First-principles data

Formula; Space group; Case; experimental value; Method; Remark; Net moment [μB per atom]
VSeTe; P-6m2, #187; -; -; GGA-PBEsol; -; 0.3
Fe3Co3Pt2; Pmmm; +2.25% uniaxial strain along [100]; -; rSCAN; -; 1.9
FeB; Pnma; +1.2% uniaxial strain along [010]; unstrained FeB (Pnma): saturation moment per atom 0.56 μB (extrapolated to 0 K); WC; -; 0.5
Cu5Ni4Co; P-6m2, #187; biaxial ε_∥ = -3%, (0001) plane; -; GGA-PBEsol; -; 0.2
WNi3O6; R3, #146; -; -; PBE+U; -; 0.2
LiNiO2; P4/mmm; -; -; WC; -; 0.0
RuPtPdNi; Pmmm; on the lattice of FePtPdNi; -; optB86b-vdW; -; 0.0
Mn2PCl; P3m1, #156; ferromagnetic order; -; GGA-PBEsol; -; 1.5
SnFeCu2Se4; I-42m, #121; biaxial ε_∥ = +1.5%, (001) plane; -; DFT-LDA; -; 0.0
CoRu2; P63/mmc, #194; -; -; r²SCAN; doubtful; 0.5
Cr5Sr2C4; C2/m, #12; -; -; GGA-PBE; -; 0.0
LuCo3P2; P6/mmm; on the lattice of HfCo3P2; -; r²SCAN; -; 0.0
Pt6Co5Fe; Cmmm, #65; +3% (001) biaxial strain, out-of-plane dimension fixed; -; GGA-PBE; -; 1.2
CoRh; R-3m, #166; -; -; GGA-PBE; -; 1.2
Au3Co2; R-3m, #166; cell parameters taken from Co2Cu3; -; GGA-PBEsol; -; 0.6
BaCaVO4; I4mm; -1.5% biaxial strain in the (100) plane; -; GGA-PBE; -; 0.1